Ga3Al2P3Sb2 (space group Imm2, orthorhombic); optPBE-vdW (remark: doubtful: it includes the strain energy of another functional's geometry); E_f: -0.36 eV atom⁻¹
WMoS2Se2 (space group P2/m, monoclinic), isolated sheet, 3L; r²SCAN+D3(BJ) (remark: doubtful); ionisation energy: 5.50 eV
Ca6PdAu5 (space group C2/m, monoclinic), substitutional barium impurity at the calcium site (next to 6 Au and 2 Pd), sublattice concentration 1/18; HSE; near-Fermi-level density of states (DOS, window half-width ≈ 0.4 eV): 0.493 states/eV per atom
SrZrPI (space group R3m, rhombohedral), substitutional calcium impurity at the strontium site, sublattice concentration 1/7; GGA-PBEsol; energy of substitution: -0.04 eV